crystal, system, theory, remark, shortest bond from adsorbate Cl to surface Ta [Å], shortest bond from adsorbate Si to surface N [Å], largest change in Si-Cl bond length on adsorption [Å], largest change in Si-H bond length on adsorption [Å]
"SiH2Cl2 adsorbed on bare cubic TaN(100), distorted", "coverage 0.65 per nm², intact", r²SCAN+rVV10, "the thin slab distorts; the surface is metastable, as it has a lower form; at best metastable, as a reacted form is lower in r2SCAN+rVV10", 2.56, 1.75, 0.326, 0.002